| Crystal | Case | Theory | Ek of MoO normal to the surface (t = 98.91 fs) [eV] | Ek of MoO normal to the surface (t = 118.22 fs) [eV] | Ek of MoO normal to the surface (t = 140.23 fs) [eV] | Ek of MoO normal to the surface (t = 166.65 fs) [eV] | Ek of MoO normal to the surface (t = 199.31 fs) [eV] | Ek of MoO normal to the surface (t = 238.52 fs) [eV] |
|---|---|---|---|---|---|---|---|---|
| MoS2 monolayer with S partially exchanged for O (0.7 × 10¹⁴ cm⁻²) | recoil ejection of MoO from the surface, one trajectory at a recoil energy of 19.47 eV, collective outward-normal kick to MoO including bridging ligands, 5 Mo-S and 2 O-Mo surface bonds, Mo 1.63 Å below the highest atom, 1.40 nm² cell, 0 K | r2SCAN molecular dynamics | 4.42 | 3.60 | 2.57 | 1.62 | 1.08 | 0.79 |